Calculated properties

We ran r2SCAN+rVV10 on the band of the bend of OH bonded to Si (one mode per cell) at the reacting site after the step La-O-H* + Hf(NMe2)4 → La-O-Hf(NMe2)3* + HNMe2 (earlier: LaCp3 binds at O-H and loses Cp as CpH, then H2O replaces the grafted group's Cp with OH, releasing CpH (twice)) on α-cristobalite SiO2(101) with 4.9 single silanols per nm² (1.6 nm² cell) (remark: other bonds also changed, which the equation doesn't show; the product may have lower forms) and found that its weight of the assigned motion in the band is 67 %.
We ran r2SCAN+rVV10 on the band of the rock of GeH3 bonded to Si (mixed with the motion of the slab's own bonds; 2 modes per cell) at the reacting site after the step Ge2H6(g) → GeH3* + GeH3* (at two bonded surface atoms (bare Si and bare Ge)) on otherwise H-saturated Si(110) surface (A_cell = 1.3 nm²) (remark: the product may have lower forms) and found that its weight of the assigned motion in the band is 72 %.